DFT results

ScTiIrZn (space group No. 216) was studied in r2SCAN meta-GGA, where its colour CIELAB (L*) equals 73, its colour CIELAB (a*) equals 2, its colour CIELAB (b*) equals 14 and its colour CIELAB (C*) equals 14. C12H12ClNO2S3 (space group P-1) was studied in r²SCAN+rVV10, where its electrons per atom (filled shells, N 2p) equals 3.7, its band centre from the valence band top (filled shells, N 2p) equals -6.73 eV, its electrons per atom (filled shells, S 3p) equals 3.6, its band centre from the valence band top (filled shells, S 3p) equals -3.07 eV, its electrons per atom (filled shells, Cl 3p) equals 5.1 and its band centre from the valence band top (filled shells, Cl 3p) equals -3.70 eV.